Crystal & Symmetry & Case & Functional & Remark & Result \\
\hline
amorphous In-Ga-Zn oxide (In:Ga:Zn = 2:1:3) & - & In atom (bonded to 5 O; 3.37 Å from the defect) at interstitial H (charge +1; as a hydroxyl; nearest metals Zn at 2.3 Å, Zn at 2.5 Å, Zn at 2.5 Å, Zn at 2.6 Å and Ga at 2.8 Å) & HSE06 on r2SCAN geometries & such values missed their lab check, which had only other elements; a learned potential made the glass & quadrupole coupling C_Q of ¹¹⁵In 244 MHz \\
vanadium aluminium carbide (V$_{2}$AlC) & P6$_{3}$/mmc, hexagonal & Ta diffusion by exchange with a vacancy, on the Al sublattice, in a pair with one Al vacancy & RPBE on r2SCAN geometries & the same calculation in r2SCAN missed its lab check; diffusion in real samples may be far faster & activation energy of diffusion with equilibrium vacancies (against bulk Al) 3.84 eV \\
wurtzite gallium mononitride & - & Li–B complex (Li$_{Ga}$–B$_{Ga}$), charge -1, spin 1/2, about C1 symmetry, nucleus: Ga with 4 N at 1.93 to 2.00 Å, 4.38 Å from the atom with the most spin & r2SCAN on HSE06 geometries & - & quadrupole coupling eQVzz/h of ⁶⁹Ga 9.21 MHz; net spin on the atom (in its Voronoi cell) 0.012 electrons \\
rutile germanium(IV) oxide & - & Tc substitutional on Ge (Tc$_{Ge}$), spin-polarized, total moment 3 μB at charge state 0 and 2 μB at charge state -1 & HSE06 hybrid DFT & - & transition level above valence band (0/-1) 3.53 eV; transition level below conduction band (0/-1) 0.24 eV \\
interstitial C near the interface of Al2O3 on 4H-SiC(0001) & - & 0.6 Å into the amorphous Al2O3 from interface 2, the C face, (000-1), of 4H-SiC against Al2O3, bonded to 1 C + 1 O at charge +2, bonded to 1 Al + 1 C + 1 O at charge -4, Fermi level at the VBM of 4H-SiC, against graphite & HSE06 hybrid DFT & one site in one model; includes a wider rearrangement of the stack; not converged with the cell's size; not checked against measurements & formation energy (charge -2) 4.05 eV; formation energy (charge -3) 6.18 eV; formation energy (charge -4) 7.67 eV \\
amorphous GeO$_{2}$ with one added Ru atom & - & q = -1, E$_{F}$ = E$_{g}$/2 above the VBM, average of the lowest-energy sites of all cells & r2SCAN+rVV10 on r2SCAN geometries & not checked against measurements; a learned potential made the glass & solution energy (against bulk Ru) 3.75 eV; solution energy (against a free Ru atom) -2.92 eV \\
HfF* → Hf* + F* on the Si-terminated HfSi(210) surface (b < c < a setting) & - & - & harmonic transition-state theory on r2SCAN+rVV10//rev-vdW-DF2 & the same calculation in rev-vdW-DF2 missed its lab check on barriers & log10 of the forward rate constant in s⁻¹ (200 °C) -4.7; log10 of the forward rate constant in s⁻¹ (300 °C) -1.7; log10 of the forward rate constant in s⁻¹ (400 °C) 0.3; log10 of the backward rate constant in s⁻¹ (300 °C, per site at unit coverages) 8.3 \\
wurtzite zinc monoxide & - & Na at an interstitial site (Na$_{i}$), 1E20 defects/cc, defect charge +1, free-carrier scattering off & HSE06 (partly with r2SCAN force constants) + T-matrix and Boltzmann transport & the same calculation in r2SCAN missed its lab check on dopants that give free carriers; the defect's scattering is probably a little low; the longest shear waves are probably too slow & mean phonon-defect scattering rate from the force-constant change alone (0.5 THz) 0.029 ns⁻¹; mean phonon-defect scattering rate from the force-constant change alone (1 THz) 0.39 ns⁻¹ \\
tetragonal SrTiO3 & I4/mcm & vanadium (V, which isn't a vacancy) on Ti's site, charge 0, spin 1/2, about C1 symmetry, nucleus: V with 6 O at 1.75 to 2.02 Å, part of the defect and with the most spin & PBEsol on HSE06 geometries & some of the distortion may be the host's own & net spin on the atom (in its Voronoi cell) 0.728 electrons \\
AlAs & F-43m & in shear on (001) along [100], other stresses relaxed & r2SCAN meta-GGA & - & distance between the Al-As neighbours that the load stretches most (at 17.5% shear strain) 2.537 Å; distance between the Al-As neighbours that the load stretches most (at 21% shear strain) 2.559 Å; distance between the Al-As neighbours that the load stretches most (at 24.5% shear strain) 2.575 Å; distance between the Al-As neighbours that the load stretches most (at 28% shear strain) 2.587 Å; distance between the Al-As neighbours that the load stretches most (at 31.5% shear strain) 2.598 Å; distance between the Al-As neighbours that the load stretches most (at 35% shear strain) 2.605 Å \\
bare Al(111) & - & ordered monolayer of the thiol C12H26S (R-SH → RS* + ½ H2, R = dodecyl), 4.84 molecules per nm², 1 per cell & optB88-vdW on rev-vdW-DF2 geometries & not checked against measurements; noisy by about 0.05 eV & work function of the uncoated surface 4.26 eV \\
gaseous Ti(vinyl)Cl3 & - & name: trichloro(vinyl)titanium & G0W0@ωB97X-D3(BJ)//ωB97X-D3(BJ) & not checked against measurements & binding energy of occupied level 1 (counted from the highest, with levels of like energy grouped) 10.8 eV; binding energy of occupied level 2 (counted from the highest, with levels of like energy grouped) 11.0 eV; binding energy of occupied level 3 (counted from the highest, with levels of like energy grouped) 11.7 eV; binding energy of occupied level 4 (counted from the highest, with levels of like energy grouped) 12.2 eV; binding energy of occupied level 5 (counted from the highest, with levels of like energy grouped) 12.7 eV; binding energy of occupied level 6 (counted from the highest, with levels of like energy grouped) 13.2 eV \\
amorphous In-Ga oxide (In:Ga = 1:5) & - & In atom (bonded to 5 O; 2.62 Å from the defect) at an O vacancy (charge +2; the missing O was bonded to 1 In and 2 Ga; nearest metals Ga at 2.4 Å, Ga at 2.6 Å, In at 2.6 Å, In at 3.0 Å and Ga at 3.1 Å) & LAK on r2SCAN geometries & such values missed their lab check, which had only other elements; a learned potential made the glass; includes a lasting rearrangement of the glass & quadrupole coupling C_Q of ¹¹⁵In 414 MHz \\
(101) face of alpha-cristobalite SiO$_{2}$ carrying 4.9 hydroxyls per square nanometre as single silanols & - & I atom (in H2IO3Si; bonded to Si; accepting an H bond from O) of the adsorbed product of the step O-SiH2I* + O3 → O-SiHI(OOOH)* (earlier: SiH2I2 binds at O-H and loses I as HI), adsorbed at an areal density of 0.61/nm² & r2SCAN+rVV10 & the product may have lower forms & bond length I-Si 2.45 Å; hydrogen-bond length from H to its acceptor (accepted from O) 2.80 Å; height above the adsorbate-free surface's top heavy atom 2.5 Å \\
beta-gallium sesquioxide & - & Li–Al complex (Li$_{Ga}$–Al$_{Ga}$), charge -1, spin 1/2, on the Ga site with 4 O at a mean 1.84 Å and the Ga site with 6 O at a mean 2.00 Å, about C1 symmetry, nucleus: Al with 6 O at 1.78 to 2.05 Å, part of the defect, 4.31 Å from the atom with the most spin & HSE06 hybrid DFT & the isotropic part lacks core polarization & principal ²⁷Al hyperfine value (smallest in size) -0.10 MHz; principal ²⁷Al hyperfine value (middle in size) -0.81 MHz; principal ²⁷Al hyperfine value (largest in size) -0.91 MHz \\
bare Ir(111) & - & ordered monolayer of the alcohol C4H10O (R-OH → RO* + ½ H2, R = butyl), 5.24 molecules per nm², 1 per cell & r2SCAN+rVV10 on rev-vdW-DF2 geometries & this kind of calculation missed its lab check; such changes were mostly too negative & change in work function on coating -1.26 eV \\
Sn in place of one Ru atom 0.3 Å below the Ru(10-11) surface & - & - & rev-vdW-DF2 & this method missed its lab check on pure metals & substitution energy (Sn taken from solid α-Sn, Ru returned to solid Ru) -1.53 eV; segregation energy (from the like site 4.4 Å deep, negative if this site is favored) -2.31 eV \\
interstitial Ga near the interface of amorphous HfO2 on amorphous In3GaZn2O8 & - & 0.1 Å into the amorphous HfO2 from interface 2, bonded to 5 O at charge +3 & HSE06 hybrid DFT & one site in one model; shallow levels aren't counted; includes a wider rearrangement of the stack & stable charge across the gap of amorphous In3GaZn2O8 3 e \\
2H-MoTe$_{2}$ (P63/mmc) with 6.25% of the Te atoms replaced by N (1.6×10²¹ cm⁻³) & - & layered crystal in bulk form, neutral dopant superlattice, r2SCAN+rVV10 cell parameters of the undoped host, SOC excluded & r2SCAN on r2SCAN+rVV10 geometries & not checked against measurements & energy of the conduction valley at K relative to the band edge (undoped host) 0.139 eV; depth of the valence valley at K below the valence band edge (undoped host) 0.071 eV \\
H-terminated Si(110) (one H per top-layer Si atom) & - & Cl atom (bonded to Si of the surface; one of 2 alike) of reacted Cl2 (split into 2 × Cl (on Si)), adsorbed at an areal density of 0.80/nm² & r2SCAN ΔSCF on r2SCAN+rVV10 geometries & not checked against measurements; other products may be lower & core-level Cl 2p3/2 binding-energy shift (relative to Cl bonded to Cl in gaseous Cl2) -3.99 eV; initial-state part of the Cl 2p3/2 shift (relative to Cl bonded to Cl in gaseous Cl2) -1.68 eV; final-state (screening) part of the Cl 2p3/2 shift (relative to Cl bonded to Cl in gaseous Cl2) -2.31 eV \\
adsorbate-free (111) surface of CoSi$_{2}$ with Si/Co/Si as its top three atomic layers & - & surface Co atom (bonded to 7 Si, and to In of the adsorbate; 0.6 Å below the adsorbate-free surface's top heavy atom; one of 3 alike) beside reacted InMe3 (split into CH3In (on Co and Si), CH3 (on Co and Si) and CH3 (on Si)), adsorbed at an areal density of 0.91/nm² & r2SCAN ΔSCF on r2SCAN+rVV10 geometries & its lab check passed, but had no case like this; its calibration, in a metal, may not carry over; other products may be lower & core-level Co 2p3/2 binding energy (from the Fermi level, calibrated to one measured line) 778.33 eV \\
beta-trisilicon tetranitride & - & vacancy–Hf complex (V$_{N}$–Hf$_{Si}$), charge -2, spin 1/2, on the N site with 3 Si at a mean 1.74 Å, about Cs symmetry, nucleus: Si with 3 N at 1.80 to 1.82 Å, 2.62 Å from the atom with the most spin, mean of 2 alike & HSE06 hybrid DFT & the isotropic part lacks core polarization & isotropic ²⁹Si hyperfine coupling a 57.9 MHz; axial ²⁹Si hyperfine coupling b (A∥ = a + 2b) -4.62 MHz \\
a-In–Ga–Zn–O with cation ratio In:Ga:Zn = 1:3:2 & - & Ga atom (bonded to 4 O; 3.66 Å from the defect) at an O vacancy holding one H (charge +1; as H on metal; the missing O was bonded to 1 Ga and 3 Zn; nearest metals Zn at 1.9 Å, Zn at 1.9 Å, Ga at 2.4 Å, Zn at 3.0 Å and Ga at 3.4 Å) & HSE06 on r2SCAN geometries & such values missed their lab check; a learned potential made the glass & quadrupole coupling C_Q of ⁷¹Ga -20.6 MHz \\
ordered Mg$_{0.25}$Zn$_{0.75}$Se & P$\bar{4}$3m, cubic & Pt at an interstitial site (Pt$_{i}$), ordered alloy & r2SCAN with HSE06 band edges & a lower state may be missing; spin-orbit coupling matters here, and is left out; less sure for a partly filled d or f shell; the host's gap may be too narrow & transition level above valence band (+2/+1) 0.33 eV; transition level below conduction band (+2/+1) 2.31 eV; transition level above valence band (+1/0) 0.72 eV; transition level below conduction band (+1/0) 1.92 eV \\